Calculated properties

| crystal | symmetry | case | method | atomic volume [Å³ per atom] |
|---|---|---|---|---|
| Ga5AlP4As2 | #8 | - | GFN1-xTB (tight binding) | 22.7 |
| GaAlNAs | #25 | -0.75% uniaxial strain parallel to [100] | PET-OMat-S (machine-learned potential) | 16.5 |